First-principles data

With HSE06, we obtain for the N_Si–Pt_Si pair in diamond cubic Si (charge 0, spin 1/2, about C1 symmetry, nucleus: Pt with 3 Si at 2.33 to 2.37 Å and 1 N at 2.48 Å, part of the defect and with the most spin) (remark: this charge is never the stable one) a Voronoi atomic spin population ρ of 0.261 electrons, an atomic s spin population ρ_s (PAW sphere) of -0.001 electrons, a p-projected spin magnetization within the atom's PAW sphere of 0.025 electrons and an atomic d spin population ρ_d (PAW sphere) of 0.090 electrons. With PBEsol on HSE06 geometries, we obtain for the V_C–H_i pair in 4H-SiC (P6_3mc) (4H polytype, charge 0, spin 1/2, on the quasi-cubic site of C, about Cs symmetry, nucleus: Si with 4 C at 1.87 to 1.90 Å, 3.02 Å from the atom with the most spin, mean of 2 alike) a Voronoi atomic spin population ρ of 0.014 electrons.